Calculated properties

Q: What does TM give for substitutional tantalum on the zirconium site (next to 3 C and 3 N) in Zr$_2$TiCN$_2$ (P3m1) (on 1 of 8 sublattice sites)?
A: The DOS within ~0.4 eV of E$_F$ is 0.337 states/eV per atom.

Task: estimate the PBEsol+SOC result for double perovskite Cs$_2$NaTbCl$_6$ (remark: doubtful).
Answer: maximum atom-resolved spin moment 5.720 μ_B and largest orbital moment magnitude on any atom 1.335 μ_B

Task: estimate the DFT (r2SCAN) result for substitutional chromium on the iron site (site 2 of 4) in Fe$_{13}$Ge$_3$ (Pm-3m) (on 1 of 26 sublattice sites) (remark: doubtful).
Answer: cell length a 5.764 Å, mean distance between the dopant and its 8 nearest neighbours 2.475 Å and relative change in volume per atom -0.128 %

Q: What does hybrid DFT (HSE06) give for the (001) surface of Y$_2$LuScO$_6$ (P2$_1$/c) (8.6 Å slab)?
A: The calculated smallest direct gap is 4.304 eV.